Formula, Space group, System, Theory, Remark, Result
Rh4Sb3AsSe4, R3, -, optB86b-vdW, -, computed band gap Eg 0.5 eV
NiO3Si, "R-3, rhombohedral", -1.5% [0001] uniaxial strain, MACE-MPA-0 (machine-learned potential), -, strain energy Es 2.026 meV/atom; longitudinal stress in uniaxial tension (+) or compression (−) -4.754 GPa
CuGaMg2Se4, "I-42m, tetragonal", -, PET-OMAD-S (machine-learned potential), without LO-TO splitting, highest optical phonon frequency at Γ 298 cm^-1
Ti2TaNbRu4, P4/mmm, -, PBEsol, -, single-crystal elastic constant C33 325.9 GPa; single-crystal elastic constant C44 88.19 GPa; νH 0.362; longitudinal acoustic velocity (polycrystalline average) 5.692 km s⁻¹; shear sound speed (polycrystalline) 2.651 km s⁻¹; ΘD (elastic) 361.7 K